Calculated properties

Compound  System  Functional  Result
aqueous [Ni(C4H4O6)(H2O)5]  octahedral, triplet, ligand bound by 1 carboxyl O, protonated at alcohol O ×2; ligand, in any protonation state: L-tartrate  B3LYP-D4/C-PCM with no outer waters  nickel–carboxyl oxygen bond length 2.052 angstrom; shortest Ni–OH2 bond length 2.088 angstrom; longest Ni–O(H2O) bond 2.106 angstrom
aqueous [Ni(C6H5O7)(OH)(H2O)2]²⁻  octahedral, triplet, ligand bound by 1 alcohol OH and 2 carboxyl O, protonated at coordinated alcohol O; ligand, in any protonation state: citrate  B3LYP-D4/C-PCM with no outer waters  nickel–carboxyl oxygen bond length 2.072 angstrom; bond length from Ni to the ligand's alcohol OH 2.088 Å; nickel–hydroxide bond length 1.991 angstrom; shortest Ni–OH2 bond length 2.148 angstrom; longest Ni–O(H2O) bond 2.163 angstrom
[Ni(C2F3O2)(H2O)5]+ (solvent: water)  octahedral, triplet, ligand bound by 1 carboxyl O; ligand, in any protonation state: trifluoroacetate  B3LYP-D4/C-PCM with no outer waters  nickel–carboxyl oxygen bond length 2.059 angstrom; shortest Ni–OH2 bond length 2.078 angstrom; longest Ni–O(H2O) bond 2.098 angstrom